Simulation summary

A surface Rh atom (bonded to 9 Rh, and to N of the adsorbate; 0.2 Å above the adsorbate-free surface's top heavy atom) beside intact adsorbed N2 on clean Rh(111) (coverage 1.01 per nm²) was studied in RPBE ΔSCF on r²SCAN+rVV10 geometries, where its Rh 3d5/2 binding energy (referenced to the Fermi level, calibrated to one measured line) equals 307.37 eV and its Rh 3d5/2 CLS relative to the substrate component equals 0.15 eV.